First-principles data

r²SCAN gives YSc2Al3N6 (P3m1, No. 156) an E_form of -1.6 eV per atom.
PET-OMAD-S (machine-learned potential) predicts that Tl2SbBi (I-42d) has an E_form of 0.2 eV per atom.
GGA-PBEsol predicts that YInAl2N4 (I-4, No. 82) has an E_form of -1.1 eV per atom.
r²SCAN predicts that TiNbAl6 (Cmmm, No. 65) has an E_form of -0.5 eV per atom.
BEEF-vdW predicts that Ta3S2 (I4/mmm, No. 139) has an E_form of -0.6 eV per atom.
optB86b-vdW gives Lu2Sc2S3O4 (Amm2) (remark: doubtful: it includes the strain energy of another functional's geometry) an E_form of -3.0 eV per atom.
WC predicts that In2SiGeO7 (Imma) (remark: doubtful: it includes the strain energy of another functional's geometry) has an E_form of -2.0 eV per atom.
SOGGA gives Ca2Hf3O8 (C2/m) (remark: doubtful: it includes the strain energy of another functional's geometry) an E_form of -3.4 eV per atom.
PET-MAD-S 1.6 (machine-learned potential) predicts that RbZn5 (P6/mmm, No. 191) has an E_form of 0.0 eV per atom.
r2SCAN+SOC gives B5N2Sb2As (Cm) an E_form of 0.4 eV per atom.
GGA-PBEsol predicts that Pd2Si (palladium silicide) (P4/nmm, No. 129) has an E_form of -0.7 eV per atom. Measurements on Pd2Si (P-62m) find a formation enthalpy of -240 kJ/mol (298 K).
HSE predicts that Y6WO12 (R-3, No. 148) has an E_form of -3.5 eV per atom. Experimentally, it has a formation enthalpy of -6694 kJ/mol.
LDA gives Rb2KAt3 (P-3m1) an E_form of -1.5 eV per atom.
GGA-PBEsol predicts that TaCoNiCu (Pmmm, No. 47) has an E_form of -0.1 eV per atom.
r²SCAN predicts that PbCdSe2 (Pmc21) has an E_form of -0.6 eV per atom.
HSE gives CdZnO2 (P6_3/mmc, No. 194) an E_form of -1.0 eV per atom.
GGA-PBEsol gives SrAuZnGa (R3m, No. 160) an E_form of -0.4 eV per atom.
SCAN predicts that InGa2P2As (I-4m2, No. 119) (remark: doubtful: it includes the strain energy of another functional's geometry) has an E_form of -0.4 eV per atom.
r2SCAN+D3(BJ)-ATM predicts that Zn8SeTe7 (P-4m2) has an E_form of -0.6 eV per atom.
PET-MAD-S 1.6 (machine-learned potential) predicts that InGa2PAs2 (P3m1, No. 156) has an E_form of -0.4 eV per atom.
r²SCAN gives YAgS2 (P-3m1, No. 164) an E_form of -1.6 eV per atom.
BLYP gives Cd8S3SeTe4 (P3m1, No. 156) (remark: doubtful: it includes the strain energy of another functional's geometry) an E_form of -0.5 eV per atom.
OFR2 predicts that TiTaO4 (I4_1md, No. 109) (remark: doubtful: it includes the strain energy of another functional's geometry) has an E_form of -3.0 eV per atom.
LDA gives BaMgAu2 (R-3m, No. 166) an E_form of -0.7 eV per atom.